First-principles data

| Compound | Space group | System | Method | Remark | Result |
|---|---|---|---|---|---|
| Sr$_4$PoS$_3$ | No. 221 | - | DFT (PBEsol) | - | mean electron mass 0.37 electron masses |
| SrN$_6$ | No. 70 | O$_\text{N}$ (3-fold site), substituted fraction x = 1/36 | MACE-MPA-0 (machine-learned potential) | - | substitution energy -1.07 eV |
| Sn$_2$O$_3$ | No. 148 | - | SOGGA | - | hole mass (harmonic mean over directions) 0.684 m_e |
| Li$_2$CaBr$_4$(1 1 0) slab | No. 12 | 12.1 Å thick film | PET-MAD-S 1.6 (machine-learned potential) | - | surface energy 0.26 J/m² |
| SiSTe | P21/c | - | LAK | - | mean electron mass 0.74 electron masses |
| Ca$_6$SeS$_5$ | No. 12 | - | GLLB-SC | doubtful | mean electron mass 0.44 electron masses |
| Ti$_5$Ni$_3$(1 1 0) slab | No. 123 | 8.4 Å thick film | DFT-LDA | - | density of states within about 0.2 eV of the Fermi level 1.189 states/eV per atom |
| Pd$_4$Au$_5$ | No. 139 | - | DFT-LDA | - | density of states within about 0.2 eV of the Fermi level 0.565 states/eV per atom |
| RhAl$_4$Ge(1 1 0) slab | No. 141 | 4.2 Å thick film | DFT (r2SCAN) | - | surface energy 1.29 J/m² |
| CsMgTlCl$_6$ | No. 149 | - | hybrid DFT (HSE06) | - | lattice constant a 6.684 Å; lattice constant c 7.838 Å |
| Zr$_2$N$_2$Te(11$\bar{2}$0) slab | No. 194 | 5.5 Å thick film | hybrid DFT (HSE06) | - | computed band gap 1.42 eV |
| Sc$_4$AsSe$_4$(1 1 0) slab | No. 87 | 18.0 Å thick film | DFT (r2SCAN) | - | mean distance to the nearest neighbour 2.630 Å; distance between the film's outermost nuclei 17.80 Å; shortest distance between two atoms 2.544 Å |